First-principles data

formula & space group & case & functional & surface formation energy [J/m^2] \\
\hline
trigonal IrPd$_{2}$NiSi$_{2}$ (11-20) surface & #156 & 5.9 Å film & PET-OMat-S (machine-learned potential) & 1.59 \\